Calculated properties

ordered Ba3BiAs0.5P0.5 (space group P21/c) by r2SCAN+rVV10 => electron density of states mass 0.21 m_e, effective density of conduction states at 300 K 2.5e+18 per cm³, distance to the next conduction band 0.50 eV, hole mass 1.9 m_e, hole density of states mass 2.9 m_e, effective density of valence states at 300 K 1.2e+20 per cm³
Li4BiInO6 (space group C2) by r2SCAN meta-GGA => electron density of states mass 0.52 m_e, effective density of conduction states at 300 K 9.3e+18 per cm³, distance to the next conduction band 3.78 eV, hole mass 2.8 m_e, hole density of states mass 6.6 m_e, effective density of valence states at 300 K 4.3e+20 per cm³